Calculated properties

According to GGA-PBEsol, interstitial iron (Fe_i) in rocksalt MgO (q = +3, 5 unpaired spins) has an onsite force constant Φii of the iron atom along any direction of 29.8 eV/Å².
According to r²SCAN, an iron dopant on an aluminum site (Fe_Al) in cubic AlSb (q = -1, 4 unpaired spins) has a Fe self-force constant along the softest principal axis of 6.9 eV/Å², an intermediate principal value of the onsite force-constant tensor Φii of the iron atom of 7.1 eV/Å² and a Fe self-force constant along the stiffest principal axis of 7.1 eV/Å².